First-principles data

- phi-Mn3Al10: DFT (r2SCAN) average on-site IFC (Mn) 188 N/m, average on-site IFC (Al) 113 N/m
- CaFeF5 in P21/c, at 300 K: r2SCAN+U phononic part of the thermal conductivity for heat flow along the crystallographic a axis 1.7 W m⁻¹ K⁻¹, κph ∥ b 1.9 W m⁻¹ K⁻¹, lattice thermal conductivity κl in the c direction 1.9 W m⁻¹ K⁻¹
- mercury cadmium selenide HgCdSe2 in Pmn2_1: r2SCAN with spin–orbit coupling (remark: The undoped crystal's own electrons and holes change the coefficient by 10 μV/K or more up to 10¹⁸ per cm³ at 300 K, up to 10¹⁹ at 600 K and up to 10²⁰ at 900 K, and the second set's often at heavier doping and lower temperature too. Those values, of which some even have their sign reversed, hang on the gap, and on giving electrons and holes the same relaxation time. r2SCAN usually makes a gap too narrow. HSE06 gives these bands a gap of 0.56 eV) undoped a-axis Seebeck coefficient at 300 K -167 uV/K, undoped a-axis Seebeck coefficient at 600 K -114 uV/K, undoped a-axis Seebeck coefficient at 900 K -98 uV/K, intrinsic Sbb(300 K) -183 uV/K, intrinsic Sbb(600 K) -124 uV/K, intrinsic Sbb(900 K) -108 uV/K
- rhodium(III) bromide in C2/m: r2SCAN+rVV10 (remark: without LO-TO splitting) highest Γ-point phonon frequency 258 cm^-1
- LaHf2Ir2 intermetallic in I4/mmm: PBEsol with spin–orbit coupling intrinsic resistivity at 300 K 50 micro-ohm cm
- CaMg(TeO3)2 in C2/c: DFT (r2SCAN) maximum phonon frequency 863 cm^-1, maximum longitudinal phonon frequency at the Gamma point 863 cm^-1, mean phonon frequency 335 cm^-1, Debye characteristic temperature from the first moment of the phonon spectrum 643 K, widest gap in the phonon density of states 109 cm^-1, zero-point energy (ZPE) 62.4 meV/atom
- Tl3TaSe4 in I-43m, electrons: HSE06 with spin–orbit coupling S (300 K, doping 1e+18 cm⁻³) -521 uV/K, S (300 K, doping 1e+19 cm⁻³) -325 uV/K, S (300 K, doping 1e+20 cm⁻³) -148 uV/K, S (300 K, doping 1e+21 cm⁻³) -79 uV/K
- ScSbO4 in P2_1/c, at 600 K: DFT (r2SCAN) cubic anharmonic force as a percentage of the harmonic force at classical thermal displacements 19, four-phonon share of heat-carrying phonon scattering in per cent 6, percentage of lattice thermal conductivity from wave-like tunnelling 6
- bismuth ruthenium telluride BiRuTe in P2_1/c: DFT (r2SCAN) vib. free energy (50 K) 27 meV/atom, vib. free energy (100 K) 22 meV/atom, vib. free energy (200 K) 1 meV/atom, vib. free energy (298 K) -31 meV/atom, vib. free energy (600 K) -174 meV/atom, vib. free energy (1000 K) -424 meV/atom
- yttrium tungsten boride Y3WB7 in Cmcm: HSE06 with spin–orbit coupling intrinsic Seebeck coefficient at 300 K -28 uV/K, intrinsic Seebeck coefficient at 600 K -15 uV/K, intrinsic Seebeck coefficient at 900 K -11 uV/K
- lithium bismuth oxide LiBiO2 in Ibam, free holes: r2SCAN with spin–orbit coupling S (600 K, doping 1e+18 cm⁻³) 682 uV/K, S (600 K, doping 1e+19 cm⁻³) 483 uV/K, S (600 K, doping 1e+20 cm⁻³) 286 uV/K, S (600 K, doping 1e+21 cm⁻³) 96 uV/K
- gadolinium zirconate in C2/m: DFT (r2SCAN) calculated minimum direct band gap 4.78 eV
- cadmium beryllium selenide CdBeSe2 in Pmc2_1: DFT (r2SCAN) (remark: signs depend on the cell's orientation) second-order NLO tensor element d33 20.3 pm/V, second-order NLO tensor element d32 -10.9 pm/V, second-order NLO tensor element d31 -3.30 pm/V
- sodium titanium chloride Na2TiCl4 in Pbam: r2SCAN+U constant-volume specific heat (Cv, 298 K) 0.702 J g⁻¹ K⁻¹
- magnesium indium gallium fluoride MgInGaF6 in P312: DFT (r2SCAN) refractive index n⊥ for polarisation normal to c 1.556, nc 1.568
- strontium palladium fluoride Sr2PdF6 in Cmce: DFT (r2SCAN) rms vibrational amplitude of F in the a direction at 298 K 0.117 Å, F rms displacement from equilibrium along b, ⟨u_b²⟩^(1/2), at 298 K 0.118 Å, u_rms,∥c(F, 298 K) 0.118 Å
- BaYSi4N7 in P63mc, at 600 K: DFT (r2SCAN) cubic anharmonic force as a percentage of the harmonic force at classical thermal displacements 17, four-phonon share of heat-carrying phonon scattering in per cent 6, percentage of lattice thermal conductivity from wave-like tunnelling 9
- Bi14O16(SeO4)5 in C2, holes: r2SCAN with spin–orbit coupling (remark: The holes are so heavy that they may hop rather than move in bands, which the calculation assumes) S (900 K, doping 1e+18 cm⁻³) 784 uV/K, S (900 K, doping 1e+19 cm⁻³) 586 uV/K, S (900 K, doping 1e+20 cm⁻³) 388 uV/K, S (900 K, doping 1e+21 cm⁻³) 195 uV/K
- orthorhombic SiS2 in Ibam, at 600 K: r2SCAN+rVV10 median phonon mean free path for heat conduction 13 nm, median velocity of the phonons responsible for heat conduction 6.5 km s⁻¹, κ-weighted median phonon relaxation time 2.0 ps
- AgPS2 in R-3: DFT (r2SCAN) constant-volume specific heat (Cv, 298 K) 0.440 J g⁻¹ K⁻¹
- SrGa2As2O7 in R32: DFT (r2SCAN) maximum phonon frequency 985 cm^-1, maximum longitudinal phonon frequency at the Gamma point 985 cm^-1, mean phonon frequency 348 cm^-1, Debye characteristic temperature from the first moment of the phonon spectrum 667 K, widest gap in the phonon density of states 202 cm^-1, zero-point energy (ZPE) 64.7 meV/atom
- silver scandium tungsten oxide AgScW2O8 in C2/c: DFT (r2SCAN) ε(0) 16
- potassium magnesium chloride K2MgCl4 in I4/mmm: r2SCAN+rVV10 minimum Mg–Cl interatomic distance 2.45 Å, minimum K–Cl interatomic distance 3.06 Å
- neodymium orthoantimonate in P2_1/c: DFT (r2SCAN) minimum Sb–O interatomic distance 1.94 Å, minimum Nd–O interatomic distance 2.32 Å